β-Sr<sub>2</sub>SiO<sub>4</sub> [P2<sub>1</sub>/c], Nb<sub>Si</sub> center, 1 in 4 / r2SCAN+rVV10 / total magnetization of the cell 1 μ_B / max. atomic spin moment m<sub>s</sub> 0.303 μ_B
Ti4C2SbP [P-6m2], Ge substituting for Sb, 1 in 4 / HSE06 (remark: doubtful: it includes the strain energy of another functional's geometry) / substitutional energy -0.7 eV
AgPdCaSi<sub>2</sub> [I-4m2] / PET-OMAD-S (machine-learned potential) / mean atomic volume 18 Å^3/atom
In3P2As [Pm] / B1WC / calculated largest gap near E<sub>F</sub> 0.980 eV / calculated energy gap between occupied and unoccupied states 0.980 eV
Al<sub>2</sub>GaPSb<sub>2</sub> [P3m1] / SCAN0 / calculated largest gap near E<sub>F</sub> 1.206 eV / calculated energy gap between occupied and unoccupied states 1.206 eV
(11-20) ordered In<sub>0.5</sub>Al<sub>0.5</sub>Se surface [R3m], 9.3 Å film / r2SCAN-L / electron affinity (EA) 4.1 eV
wurtzite GaAs, Cu<sub>Ga</sub> center, 1 in 18 / r2SCAN / length of lattice vector a 3.974 Å / length of lattice vector c 6.594 Å / average bond length at the dopant site (4 nearest neighbors) 2.366 Å / relative change in mean atomic volume -0.841 %
Ga<sub>4</sub>La<sub>3</sub>Cl [I4/mcm], S<sub>Cl</sub> center, 1 in 4 / r2SCAN / length of lattice vector a 8.198 Å / length of lattice vector c 11.44 Å / average bond length at the dopant site (6 nearest neighbors) 2.939 Å / relative change in mean atomic volume 0.124 %
(1 0 0) Ga<sub>2</sub>FeY<sub>8</sub> surface [C2/m], 8.5 Å film / MS0 / WF 3.1 eV
AgNCO [P2<sub>1</sub>/m] / SevenNet-l3i5+D3(BJ) (machine-learned potential) / shear modulus (VRH average) 8.69 GPa / isotropic Young's modulus in the Voigt–Reuss–Hill (VRH) scheme 22.59 GPa / isotropic Poisson ratio (VRH) 0.300
RuPtNi2 [P4/mmm], (110) surface, 9.3 Å film / WC / WF 4.9 eV
CuLaCaSe<sub>2</sub>Te [Cmcm], Zn<sub>Cu</sub> center, 1 in 6 / HSE06 / calculated largest gap near E<sub>F</sub> 1.522 eV / calculated energy gap between occupied and unoccupied states 0.000 eV